First-principles data

crystal & method & valence offset (film less substrate) [eV] & conduction offset (film less substrate) [eV] \\
\hline
I-42d ZnSnAs2(100) on Cmc21 Cs2Se3(010) & r2SCAN+rVV10 with HSE06 band edges & 0.761 & -0.234 \\